{"formula": "MoRuSi", "sg": "P-6m2", "xc": "WC", "mean density of states in a window of roughly ±0.4 eV centred on E_F [states/eV per atom]": 0.479}
{"formula": "Ti₂CdAu", "sg": "P4mm", "case": "1/1 superlattice", "xc": "GGA-PBEsol", "remark": "doubtful: the average over energy may be far from the value at the Fermi level itself, and can even change the other way", "mean density of states in a window of roughly ±0.4 eV centred on E_F [states/eV per atom]": 0.795}
{"formula": "Fe₄RbKSe₄", "sg": "P4/nmm", "case": "2/2 superlattice", "xc": "SOGGA", "mean density of states in a window of roughly ±0.4 eV centred on E_F [states/eV per atom]": 0.639, "spin polarisation of the electronic states near the Fermi level [%]": 15.92, "maximum atom-resolved spin moment [μ_B]": 2.737}
{"formula": "ordered Ba₀.₅Sr₀.₅O₄", "sg": "P2/m", "case": "1/1 superlattice", "xc": "r2SCAN meta-GGA", "mean density of states in a window of roughly ±0.4 eV centred on E_F [states/eV per atom]": 1.120}
{"formula": "Rh₂Ag", "sg": "P3̄m1", "xc": "GGA-PBEsol", "mean density of states in a window of roughly ±0.4 eV centred on E_F [states/eV per atom]": 1.239, "Voigt–Reuss–Hill shear modulus [GPa]": 91.14, "Hill Young's modulus E_H [GPa]": 239.3, "C11 [GPa]": 396.2, "C12 [GPa]": 149.9, "C13 [GPa]": 123.2}
{"formula": "YLuGe2", "sg": "Pmma", "case": "1 + 1 superlattice", "xc": "HSEsol+SOC", "mean density of states in a window of roughly ±0.4 eV centred on E_F [states/eV per atom]": 0.366}
{"formula": "PtCu₃", "sg": "Pm3̄m", "xc": "GGA-PBEsol", "mean density of states in a window of roughly ±0.4 eV centred on E_F [states/eV per atom]": 0.489}
{"formula": "Sr₃Pb₃N₂Bi₂", "sg": "P6̄m2", "case": "1/1 superlattice", "xc": "r2SCAN+rVV10", "mean density of states in a window of roughly ±0.4 eV centred on E_F [states/eV per atom]": 0.159}
{"formula": "Cu₅In", "sg": "P6̄2m", "xc": "mBEEF", "mean density of states in a window of roughly ±0.4 eV centred on E_F [states/eV per atom]": 0.285}
{"formula": "Ni₆SnSb", "sg": "P3̄m1", "case": "2/2 superlattice", "xc": "r2SCAN-L", "mean density of states in a window of roughly ±0.4 eV centred on E_F [states/eV per atom]": 0.787}
{"formula": "Ba₂MgCu₃Sb₂P₂", "sg": "Pm", "case": "2/2 superlattice", "xc": "TASK", "mean density of states in a window of roughly ±0.4 eV centred on E_F [states/eV per atom]": 0.188}
{"formula": "Y₆Ga₂CN", "sg": "P4/mmm", "case": "2/2 superlattice", "xc": "MVS", "mean density of states in a window of roughly ±0.4 eV centred on E_F [states/eV per atom]": 0.284}
{"formula": "HfSn₂", "sg": "Cmcm", "xc": "rMS-RPBEl", "mean density of states in a window of roughly ±0.4 eV centred on E_F [states/eV per atom]": 0.383}
{"formula": "Ni3Cu", "sg": "Imm2", "xc": "r2SCAN-L", "mean density of states in a window of roughly ±0.4 eV centred on E_F [states/eV per atom]": 1.204, "spin polarisation of the electronic states near the Fermi level [%]": -60.64, "maximum atom-resolved spin moment [μ_B]": 0.550}
{"formula": "AuIn₄Sb", "sg": "R3̄m", "xc": "r2SCAN+D3(BJ)-ATM", "mean density of states in a window of roughly ±0.4 eV centred on E_F [states/eV per atom]": 0.391}
{"formula": "ZrTiSiGe", "sg": "Pmmm", "case": "1 + 1 superlattice", "xc": "LAK", "mean density of states in a window of roughly ±0.4 eV centred on E_F [states/eV per atom]": 0.504}